First-principles data

Q: What does r2SCAN meta-GGA give for Bi2SiO5 (space group Cmc21) (-3% uniaxial strain along [100], other dimensions held)?
A: The lowest zone-center optical phonon frequency (negative if imaginary) is 60.42 cm^-1, the mean electronic dielectric constant ε∞ is 4.635 and the mean long-wavelength refractive index is 2.153.

Q: What does GGA-PBEsol give for CaTeF6 (space group Fm-3m)?
A: The lowest zone-center optical phonon frequency (negative if imaginary) is -29.67 cm^-1, the mean electronic dielectric constant ε∞ is 2.211, the mean long-wavelength refractive index is 1.487 and the birefringence Δn (ne − no) is 0.000.